Computed values

Q: What does transition-state theory on ωB97M-V//r²SCAN+rVV10 with a CCSD(T) cluster correction give for the reaction H* + H* → H2(g) (recombinative desorption; both atoms leave one Ge atom) with both atoms from the first of two neighbouring top atoms that aren't dimerised (GeH-H and GeH-H) on H-covered Ge(001)-2×1, strained by −3.0% in its plane (2.41 nm² cell) (remark: r2SCAN+rVV10 missed its lab check on barriers)?
A: The log10 of the rate constant in s⁻¹ at 300 °C is -1.7, the log10 of the rate constant in s⁻¹ at 400 °C is 0.6 and the log10 of the rate constant in s⁻¹ at 500 °C is 2.3.